DFT results

Task: estimate the WC result for Mn3Sn2Se2 [R-3m] (remark: doubtful: it includes the strain energy of another functional's geometry).
Answer: formation energy per atom -0.24 eV per atom

Task: estimate the SevenNet-l3i5 (machine-learned potential) result for LaO2 [Fm-3m].
Answer: formation energy per atom -2.70 eV per atom

Task: estimate the DFT-PBEsol result for tetragonal PbHgSi2P4 [No. 82].
Answer: average DOS within approximately ±0.2 eV of the Fermi level 0.192 states/eV per atom

Q: What does DFT-PBEsol give for rock-salt GaN [Fm-3m] (+0.75% biaxial strain in the (110) plane)?
A: The computed E$_{gap}$ is 0.45 eV.
In experiments on unstrained GaN (P63mc), the band gap is 3.42 eV (direct).

Q: What does PBEsol+D3(BJ) give for Ag3CuS2 [I41/a]?
A: The effective mass of electrons is 0.47 m_e.

Q: What does PET-MAD-S 1.6 (machine-learned potential) give for BeCd$_5$Te$_6$ [P3m1] (biaxially strained by -2.4% in the (11-20) plane)?
A: The mean atomic volume is 32.4 Å3/atom.

Q: What does DFT-PBEsol give for SrPtO$_3$ [P6$_3$22]?
A: The wavenumber of the lowest-lying optical phonon at the Brillouin zone centre (negative if imaginary) is 58.49 cm-1, the average high-frequency dielectric constant is 4.619, the static refractive index n(0) averaged over directions is 2.149 and the birefringence (n$_e$ − n$_o$) is 0.593.

Task: estimate the MACE-MPA-0 (machine-learned potential) result for GaAl3P3As [R3m].
Answer: mean atomic volume 21.4 Å3/atom

Task: estimate the DFT (r2SCAN) result for CaAlSbS [R3m] (remark: doubtful).
Answer: harmonic average of the effective mass of holes over crystal directions 0.290 m_e

Task: estimate the r2SCAN+SOC result for Pt4CoAl5 [P4/mmm].
Answer: average DOS within approximately ±0.2 eV of the Fermi level 0.310 states/eV per atom, maximum spin magnetic moment on a single atom 1.084 μB and maximum absolute local orbital moment 0.022 μB

Task: estimate the AM05 result for Ni$_2$PtAl$_5$ [Imm2].
Answer: average DOS within approximately ±0.2 eV of the Fermi level 0.282 states/eV per atom

Task: estimate the DFT (r2SCAN) result for HfAgZn$_6$ [P4/mmm].
Answer: density ρ 9.150 g cm⁻³, average nearest-neighbour interatomic distance 2.719 Å, cell length a 4.151 Å, cell length c 7.146 Å and average of the 12 shortest interatomic distances from the Hf site 2.831 Å